With r²SCANh, we obtain for rhombohedral ordered ZnS$_{0.6}$Se$_{0.4}$ [R3m, No. 160] (-1.5% strain applied along the [0001] axis) a calculated smallest valence-to-conduction band gap at the same k-point of 2.743 eV.
With vdW-DF-cx, we obtain for orthorhombic Ca$_{8}$BiPTe$_{4}$Br$_{2}$ [C222, No. 21] a calculated smallest valence-to-conduction band gap at the same k-point of 0.851 eV.
With HSE06+D3, we obtain for rhombohedral CaPS$_{3}$ [R-3, No. 148] (+1.5% strain applied along the [1-100] axis) a mean ε$_{trans}$ of -0.335 %.
Calculations on IrRh6In [P4/mmm] with GGA-PBEsol yield a volume per atom of 14 Å³/atom.
Calculations on MnBGe [P21/m] with LDA yield a mean density of states in a window of roughly ±0.2 eV centred on E$_{F}$ of 0.262 states/eV per atom.
Calculations on rhombohedral S$_{7}$O$_{6}$F$_{30}$ [R-3, No. 148] with rVV10 yield an arithmetic mean of the Voigt and Reuss shear moduli of 6.84 GPa, an E$_{Hill}$ of 17.27 GPa, a stiffness matrix element C11 of 20.05 GPa, a stiffness matrix element C12 of 4.33 GPa and a stiffness matrix element C13 of 5.77 GPa.
Calculations on trigonal Ba$_{2}$PbMnO$_{6}$ [P-3m1, No. 164] (120-degree spiral spin configuration) with LDA+U yield a magnetization M of 0.0 μB per atom.
Calculations on Y5Ge3 [P63/mcm] (at 6 GPa) with GGA-PBEsol yield a mean density of states in a window of roughly ±0.4 eV centred on E$_{F}$ of 0.628 states/eV per atom.
Calculations on TlNa4Cl5 [Immm] with GGA-PBEsol yield a θ$_{D}$ from elastic constants of 222.0 K.
Calculations on tetragonal Hf$_{6}$Zn$_{4}$InPb [I4/mmm, No. 139] (under biaxial strain of +2% in the (001) plane) with HSE yield a volume per atom of 20 Å³/atom.
With rev-vdW-DF2, we obtain for monoclinic ordered ZrS$_{0.8}$Se$_{1.2}$ [C2/m, No. 12] a volume per atom of 24 Å³/atom.
With HSE, we obtain for Ba3ZnO4 [Amm2] a formation energy per atom of -2.2 eV per atom.